First-principles data

* polar Pca2₁ Hf0.5Zr0.5O2 with cation-site fractions of 6.25% Al and 6.25% Ta, (001) film at -2% biaxial strain, one quasi-random Hf14Zr14Al2Ta2O64 cell: DFT-r2SCAN (remark: not checked against measurements) mean static permittivity (at fixed strain) 22.2, static permittivity normal to the film (at fixed strain) 24.3, mean optical permittivity 4.86, static permittivity along the long axis a (at fixed strain) 19.3, static permittivity along b (at fixed strain) 23.0, static permittivity along the polar axis c (at fixed strain) 24.3